LaRhP [I4_1md, no. 109]; r²SCAN; u_rms,∥c(La, 298 K): 0.088 Å; rms vibrational amplitude of lanthanum in a direction perpendicular to c at 298 K: 0.086 Å; u_rms,∥c(Rh, 298 K): 0.086 Å; rms vibrational amplitude of rhodium in a direction perpendicular to c at 298 K: 0.089 Å; u_rms,∥c(P, 298 K): 0.080 Å; rms vibrational amplitude of phosphorus in a direction perpendicular to c at 298 K: 0.089 Å